Q: What does DFT (r2SCAN) give for Ru substituting for Al at the Σ9 (221)[1-10] symmetric tilt grain boundary in CsCl-type RuAl (one antisite atom per 0.80 nm²) (remark: not checked against measurements)?
A: The embrittling potency per antisite atom in the Rice-Wang model, in the sign convention negative = embrittler and positive = cohesion enhancer, for the most stable site on either fracture surface is 0.15 eV, the change in the work of separation per unit area, antisite atom at its most stable site on either fracture surface is 0.03 J m-2 and the surface segregation energy of an antisite defect in bulk RuAl, most stable site on either fracture surface, negative if bound is -0.07 eV.

Task: estimate the RPBE result for Al substitution for Ni at the coincidence-lattice interface between NiAl(110) and O-terminated α-quartz SiO₂(0001) (one antisite atom per 1.74 nm², 15:8 coincidence of surface cells, 30° rotation, SiO₂ strained by 2.9% and 0.8%) (remark: the same calculation in r2SCAN missed its lab check; an idealized interface, with no sites tried inside the SiO2; the partner has distorted; the conductor would break within itself first; the fracture surfaces are metastable; the bare oxygen-rich face may have a lower form).
Answer: Rice–Wang change in the work of separation per antisite atom on the NiAl fracture surface (negative if embrittling) -0.28 eV

Q: What does DFT (r2SCAN) give for Si substituting for Ti at the coincidence interface of C54 TiSi2(001) with Si-terminated 3C-SiC(111) (one antisite atom per 0.59 nm², matched at 3:7 surface cells, rotated by 10.7°, SiC strained by 1.6% and 1%, with a the shortest axis and c the longest) (remark: this method missed its lab check; an idealized interface, with no sites tried inside the SiC)?
A: The Rice–Wang change in the work of separation per antisite atom on the TiSi₂ fracture surface (negative if embrittling) is -0.74 eV and the change in the ideal work of separation per unit area, antisite on the TiSi₂ fracture surface is -0.20 J m-2.

Task: estimate the DFT-PBEsol result for Sc substituting for Al at the Σ5 (210)[001] symmetric tilt grain boundary in L1_2-Al₃Sc (one antisite atom per 1.12 nm²) (remark: not checked against measurements).
Answer: embrittling potency per antisite atom in the Rice-Wang model, in the sign convention negative = embrittler and positive = cohesion enhancer, for the most stable site on either fracture surface -0.22 eV

Task: estimate the DFT (r2SCAN) result for Mo occupying Si sites at the (211) twin boundary of C11b MoSi₂ (one antisite atom per 0.85 nm²) (remark: not checked against measurements).
Answer: embrittling potency per antisite atom in the Rice-Wang model, in the sign convention negative = embrittler and positive = cohesion enhancer, for the most stable site on either fracture surface 0.31 eV, change in the work of separation per unit area, antisite atom at its most stable site on either fracture surface 0.06 J m-2 and surface segregation energy of an antisite defect in bulk MoSi₂, most stable site on either fracture surface, negative if bound -2.83 eV

Task: estimate the DFT-PBEsol result for Al substituting for Ru at the coincidence interface of RuAl(110) with Ti-terminated TiN(111) (one antisite atom per 1.64 nm², matched at 13:21 surface cells, rotated by 11.3°, TiN strained by 1.7% and -1.2%) (remark: the same calculation in r2SCAN missed its lab check; an idealized interface, with no sites tried inside the TiN; the conductor would break within itself first).
Answer: Rice–Wang change in the work of separation per antisite atom on the TiN fracture surface (negative if embrittling) 0.65 eV

Task: estimate the DFT (r2SCAN) result for Si substituting for Co at the coincidence interface of Si-terminated CoSi2(111) with N-terminated WC-type TaN(0001) (one antisite atom per 0.86 nm², 7:12 coincidence of surface cells, 10.9° rotation, TaN strained by -2.2% and -2.2%) (remark: this method missed its lab check; an idealized interface, with no sites tried inside the TaN; a lower structure may exist; the clean interface may be only metastable; the conductor would break within itself first; the fracture surfaces are metastable).
Answer: Rice–Wang change in the work of separation per antisite atom on the TaN fracture surface (negative if embrittling) -1.37 eV and change in the ideal work of separation per unit area, antisite on the TaN fracture surface -0.26 J m-2

Q: What does DFT (r2SCAN) give for substitutional Si on Co sites at the CoSi(001)/TiN(111) interface (B20 CoSi, Ti-terminated TiN) (one antisite atom per 1.15 nm², 6:15 coincidence of surface cells, 0° rotation, TiN strained by 1.5% and -2.4%) (remark: this method missed its lab check; an idealized interface, with no sites tried inside the TiN; the host has moments that may be an artifact; the interface was relaxed in a higher electronic state; the conductor would break within itself first)?
A: The Rice–Wang change in the work of separation per antisite atom on the CoSi fracture surface (negative if embrittling) is -0.45 eV and the change in the ideal work of separation per unit area, antisite on the CoSi fracture surface is -0.06 J m-2.

Q: What does DFT (r2SCAN) give for Al substituting for Ir at the coincidence interface of IrAl(110) with Ta-terminated WC-type TaN(0001) (one antisite atom per 1.14 nm², matched at 9:16 surface cells, rotated by 5.9°, TaN strained by -0.4% and -4.2%) (remark: this method missed its lab check; an idealized interface, with no sites tried inside the TaN; the host has moments that may be an artifact; the conductor would break within itself first)?
A: The Rice–Wang change in the work of separation per antisite atom on the IrAl fracture surface (negative if embrittling) is -1.15 eV and the change in the ideal work of separation per unit area, antisite on the IrAl fracture surface is -0.16 J m-2.

Task: estimate the RPBE result for Si-site Co at the Σ11 symmetric tilt grain boundary with (113) boundary plane and [11̄0] tilt axis in fluorite CoSi₂ (one antisite atom per 0.94 nm²) (remark: not checked against measurements; the fracture surfaces are metastable).
Answer: antisite-induced change in the ideal work of separation, per antisite atom, in the Rice-Wang model (negative if cohesion is weakened), without migration of the antisite atom to another surface site 0.60 eV

Q: What does DFT-PBEsol give for Al substituting for Ir at the Σ5 (310)[001] symmetric tilt grain boundary in CsCl-type IrAl (one antisite atom per 0.85 nm²) (remark: not checked against measurements)?
A: The embrittling potency per antisite atom in the Rice-Wang model, in the sign convention negative = embrittler and positive = cohesion enhancer, for the most stable site on either fracture surface is -1.46 eV.

Task: estimate the rev-vdW-DF2 result for Co substituting for Si at the coincidence interface of B20 CoSi(001) with two sheets of graphene (4:15 surface-cell matching with a 15° twist, graphene strained in plane by 0.8% and -3%, one antisite per 0.77 nm²) (remark: the same calculation in r2SCAN missed its lab check; an idealized interface, with no sites tried inside the graphene; the interface was relaxed in a higher electronic state).
Answer: Rice–Wang change in the work of separation per antisite atom on the CoSi fracture surface (negative if embrittling) -0.11 eV

Q: What does RPBE give for Si substituting for Co at the coincidence interface of B20 CoSi(001) with bcc Ta(110) (one antisite atom per 1.15 nm², matched at 6:15 surface cells, rotated by 1°, Ta strained by 2.7% and -3.2%) (remark: the same calculation in r2SCAN missed its lab check; an idealized interface, with no sites tried inside the Ta; the interface was relaxed in a higher electronic state; the host has moments that may be an artifact; the conductor would break within itself first)?
A: The Rice–Wang change in the work of separation per antisite atom on the CoSi fracture surface (negative if embrittling) is -0.25 eV.

Q: What does DFT (r2SCAN) give for Cu substituting for Al at the Σ5 (310)[001] symmetric tilt grain boundary in θ-CuAl₂ (one antisite atom per 0.91 nm²) (remark: not checked against measurements)?
A: The embrittling potency per antisite atom in the Rice-Wang model, in the sign convention negative = embrittler and positive = cohesion enhancer, for the most stable site on either fracture surface is 0.18 eV, the change in the work of separation per unit area, antisite atom at its most stable site on either fracture surface is 0.03 J m-2 and the surface segregation energy of an antisite defect in bulk CuAl₂, most stable site on either fracture surface, negative if bound is -0.40 eV.

Task: estimate the RPBE result for W substituting for Si at the (114)[1-10] symmetric tilt grain boundary in C11b WSi2 (one antisite atom per 0.82 nm²) (remark: not checked against measurements; the fracture surfaces are metastable).
Answer: embrittling potency per antisite atom in the Rice-Wang model, in the sign convention negative = embrittler and positive = cohesion enhancer, for the most stable site on either fracture surface 0.21 eV

Task: estimate the DFT (r2SCAN) result for Al substituting for Ni at the coincidence interface of NiAl(110) with bcc Ta(110) (one antisite atom per 0.70 nm², matched at 2:3 surface cells, rotated by 0°, Ta strained by 0.1% and 0.1%) (remark: this method missed its lab check; an idealized interface, with no sites tried inside the Ta; the conductor would break within itself first).
Answer: ΔW_sep (Rice–Wang) per antisite atom, antisite left on the Ta fracture surface, <0 embrittling -0.17 eV and change in the work of separation per area (antisite atom on the Ta fracture surface) -0.04 J/m²

Q: What does RPBE give for Al on the Sc site at the coincidence interface between Al₃Sc(111) and Ta-terminated TaN(0001) in the WC structure (one antisite atom per 0.87 nm², 1:4 coincidence of surface cells, 0° rotation, TaN strained by -1.6% and -1.6%) (remark: the same calculation in r2SCAN missed its lab check; an idealized interface, with no sites tried inside the TaN; the conductor would break within itself first)?
A: The Rice–Wang change in the work of separation per antisite atom on the Al₃Sc fracture surface (negative if embrittling) is 0.06 eV.

Q: What does RPBE give for Mo substituting for Si at the tetragonal MoSi₂(110)/Ta-terminated WC-type TaN(0001) coincidence interface (one antisite atom per 0.71 nm², 4:9 coincidence of surface cells, 0.1° rotation, TaN strained by 2.8% and 2.5%) (remark: the same calculation in r2SCAN missed its lab check; an idealized interface, with no sites tried inside the TaN; the conductor would break within itself first)?
A: The Rice–Wang change in the work of separation per antisite atom on the MoSi₂ fracture surface (negative if embrittling) is -0.17 eV.

Task: estimate the DFT-PBEsol result for Si substituting for Mo at the coincidence interface of tetragonal MoSi2(110) with N-terminated TiN(111) (one antisite atom per 0.71 nm², matched at 4:9 surface cells, rotated by 0.1°, TiN strained by 0.9% and 0.6%) (remark: the same calculation in r2SCAN missed its lab check; an idealized interface, with no sites tried inside the TiN; the fracture surfaces are metastable).
Answer: Rice–Wang change in the work of separation per antisite atom on the MoSi₂ fracture surface (negative if embrittling) -2.39 eV

Q: What does DFT-PBEsol give for Al substituting for Ru at the metastable form of the coincidence interface of RuAl(110) with O-terminated α-quartz SiO2(0001) (one antisite atom per 1.26 nm², 10:6 coincidence of surface cells, 0° rotation, SiO₂ strained by 1.1% and -1%) (remark: the same calculation in r2SCAN missed its lab check; an idealized interface, with no sites tried inside the SiO2; the partner has distorted; the clean interface may be only metastable; the interface was relaxed in a higher electronic state; the conductor would break within itself first; the fracture surfaces are metastable; the bare oxygen-rich face may have a lower form)?
A: The Rice–Wang change in the work of separation per antisite atom on the RuAl fracture surface (negative if embrittling) is 0.61 eV.

Task: estimate the RPBE result for Si substituting for Co at the coincidence interface of Si-terminated CoSi2(111) with N-terminated wurtzite AlN(000-1) (one antisite atom per 1.10 nm², 9:13 coincidence of surface cells, 13.9° rotation, AlN strained by 0.7% and 0.7%) (remark: the same calculation in r2SCAN missed its lab check; an idealized interface, with no sites tried inside the AlN; the conductor would break within itself first).
Answer: Rice–Wang change in the work of separation per antisite atom on the CoSi₂ fracture surface (negative if embrittling) -0.56 eV

Q: What does DFT-PBEsol give for Ni substituting for Al at the Σ5 (310)[001] symmetric tilt grain boundary in NiAl with the CsCl structure (one antisite atom per 0.78 nm²) (remark: not checked against measurements)?
A: The embrittling potency per antisite atom in the Rice-Wang model, in the sign convention negative = embrittler and positive = cohesion enhancer, for the most stable site on either fracture surface is 0.51 eV.

Task: estimate the DFT-PBEsol result for Mo substituting for Si at the metastable form of the coincidence interface of tetragonal MoSi2(110) with O-terminated α-quartz SiO2(0001) (one antisite atom per 1.59 nm², matched at 9:7 surface cells, rotated by 19°, SiO2 strained by 4.4% and 4%) (remark: the same calculation in r2SCAN missed its lab check; an idealized interface, with no sites tried inside the SiO2; the partner has distorted; the clean interface may be only metastable; the conductor would break within itself first; the fracture surfaces are metastable; the bare oxygen-rich face may have a lower form).
Answer: Rice–Wang change in the work of separation per antisite atom on the MoSi₂ fracture surface (negative if embrittling) -0.12 eV

Task: estimate the DFT (r2SCAN) result for TiSi₂ (Strukturbericht C54), (113) twin boundary, Ti on Si site (one antisite atom per 0.72 nm², with a the shortest axis and c the longest) (remark: not checked against measurements; the fracture surfaces are metastable).
Answer: embrittling potency per antisite atom in the Rice-Wang model, in the sign convention negative = embrittler and positive = cohesion enhancer, for the most stable site on either fracture surface -0.42 eV, change in the work of separation per unit area, antisite atom at its most stable site on either fracture surface -0.09 J m-2 and surface segregation energy of an antisite defect in bulk TiSi₂, most stable site on either fracture surface, negative if bound -2.25 eV